Computed values

According to r²SCAN+rVV10, Ir_5 on clean monoclinic ZrO₂(-111) (lowest in energy among the heaped or upright isomers) has a shortest Ir-Ir internuclear distance in the cluster of 2.45 Å, a d_min to surface O of 1.99 Å, a net Bader charge of the cluster of 0.01 e, a Σm_Hirshfeld over the cluster atoms (spin only) of 2.8 Bohr magnetons and an adhesion energy relative to the free cluster frozen in its supported geometry (positive = bound) of 8.16 eV. According to LDA on r²SCAN+rVV10 geometries, Y impurity replacing Hf at the 180° DW on (010) in the polar o-phase (Pca2_1) of HfO₂ (tetragonal-preserving, in-register wall, +1% biaxial strain normal to the polar direction, q=-1, defect at (0, 0, 0) in non-polar parent coordinates, wall area per defect 53 Å², wall migration with each O confined to its cation tetrahedron) (remark: not checked against measurements; uncorrected for its images' field, which can attract the wall; may be far too low, as this method favours a form midway through the step) has an activation energy of the single wall step that crosses the defect, taken in the easier direction of 0.022 eV and a ΔE‡ of the domain-wall step through the defect, harder direction of 0.162 eV. According to ωB97M-V with measured sublimation enthalpies, the reaction MoO2(acac)2(g) + 3 H2O(g) → Mo(s) + 7/2 C2H4(g) + 3 HCHO(g) + 3 O2(g) (acac: acetylacetonate) (remark: this method missed its lab check) has an enthalpy change of the reaction at 298 K of 17.96 eV. According to DFT (r2SCAN), substitutional Ag on the Ge site in tetragonal GeO₂ (overall spin moment 1 μB when the defect charge is 0, 2 μB when it is -1) (remark: this method missed its lab check) has a (0/-) CTL above the VBM of 0.88 eV and a (0/-) CTL below the CBM of 1.63 eV.